Simulation summary

Task: estimate the r²SCAN on PBEsol geometries result for randomly distributed substitutional Ge on Mo sites in Mo (Im-3m) (defect-to-lattice-site ratio 6.0:100).
Answer: density of states at the Fermi level 0.53 states/(eV atom)

Task: estimate the DFT (PBEsol) result for randomly distributed O interstitials in VSi2 (P6_222) (concentration of 3.2 per 100 lattice sites, magnetic moments initialized parallel) (remark: the interstitials may not be on their most stable site).
Answer: density of states at the Fermi level 0.57 states/(eV atom)

Task: estimate the DFT (PBEsol) result for randomly distributed substitutional Sn on Ru sites in Ru (P6_3/mmc) (defect-to-lattice-site ratio 3.1:100).
Answer: density of states at the Fermi level 0.80 states/(eV atom)

Q: What does PBEsol + non-self-consistent spin-orbit coupling on rescaled r²SCAN geometries give for a free-standing 3.11 nm thick (111) film of Ir (Fm-3m) (14 atomic layers, with 7.8 N atoms/nm² adsorbed in an ordered layer on the top face)?
A: The density of states at the Fermi level (per atom of the conductor) is 0.955 states/(eV atom).